Calculated properties

According to DFT-r2SCAN, a neutral missing Al atom (v_Al) in NiAl (R-3m, no. 166) (in-plane biaxial strain of +1.6%, (0001) orientation (pseudocubic {111}), 32-atom simulation cell, Al-rich growth conditions) has a defect formation energy of 2.33 eV.
At the DFT (LDA) level, a neutral Sn vacancy (site 3 of 4) in Sn4Si3GeO16 (Imm2) (24-atom cell, from the pure elements) (remark: doubtful: it includes the strain energy of another functional's geometry) shows a defect formation energy of 11.86 eV.
According to PBE+D3(BJ), a neutral missing In atom (v_In) (site 3 of 3) in BiIn3O6 (R3, no. 146) (relative to the pure elements, supercell of 30 atoms) (remark: doubtful: it includes the strain energy of another functional's geometry) has a defect formation energy of 5.75 eV.
At the PET-MAD-S 1.6+D3(BJ) (machine-learned potential) level, a neutral H interstitial (H_i) in Sn2S3Se (Ima2, no. 46) (relative to the pure elements, supercell of 24 atoms) shows a defect formation energy of 0.22 eV.
At the DFT-PBE level, a neutral missing Nb atom (v_Nb) in TiNb2MoSi8 (C222, no. 21) (relative to the pure elements, supercell of 24 atoms) (remark: doubtful: it includes the strain energy of another functional's geometry) shows a defect formation energy of 2.98 eV.
According to DFT-PBEsol, a neutral missing Al atom (v_Al) in Mg2GaAl3O8 (R-3m, no. 166) (relative to the pure elements, supercell of 28 atoms) has a defect formation energy of 12.10 eV.
According to AM05, a neutral Al antisite on the Ga site (Al_Ga) in Ga2AlPAs2 (Imm2, no. 44) (relative to the pure elements, supercell of 30 atoms) (remark: doubtful: it includes the strain energy of another functional's geometry) has a defect formation energy of -0.17 eV.
At the DFT-PBEsol level, a neutral Sn vacancy (4-fold site) in Ge2Si3C3Sn2 (Cm) (30-atom cell, from the pure elements) shows a defect formation energy of 5.47 eV.
At the DFT-PBE level, a neutral H interstitial in Ru2B3 (P63/mmc) (40-atom cell, Ru-rich) shows a defect formation energy of 1.29 eV.
At the rev-vdW-DF2 level, a neutral H interstitial (H_i) in gray Se (biaxially strained by +3% in the (0001) plane, supercell of 27 atoms, pure-element chemical potentials) shows a defect formation energy of 0.90 eV.
According to PET-MAD-S 1.6+D3(BJ) (machine-learned potential), a neutral Cu vacancy in chalcopyrite CuGaSe2 (I-42d) (32-atom cell, from the pure elements) has a defect formation energy of 0.18 eV.
According to DFT-PBE, a neutral missing Rb atom (v_Rb) (next to 1 As, 3 P and 7 Rb) in Rb6PAs (P-6m2, no. 187) (relative to the pure elements, supercell of 24 atoms) has a defect formation energy of 0.47 eV.
According to LAK, a neutral Zr vacancy (site 1 of 2) in HfZr3Ti2N6 (P-3m1) (48-atom cell, from the pure elements) (remark: doubtful: it includes the strain energy of another functional's geometry) has a defect formation energy of 1.25 eV.
According to SCAN, a neutral Ga antisite on the Sb site (Ga_Sb) (next to 3 Al and 1 Ga) in GaAl5As4Sb2 (P1, no. 1) (relative to the pure elements, supercell of 24 atoms) (remark: doubtful: it includes the strain energy of another functional's geometry) has a defect formation energy of 1.71 eV.
According to revPBE+D3(BJ), a neutral missing Bi atom (v_Bi) (site 2 of 6) in Bi3Te2Se (P3m1, no. 156) (relative to the pure elements, supercell of 36 atoms) has a defect formation energy of 1.96 eV.
At the PET-OMat-S (machine-learned potential) level, a neutral Sb interstitial (Sb_i) in NaCl-type LaSb (La-rich limit, 32-atom supercell) shows a defect formation energy of 4.75 eV.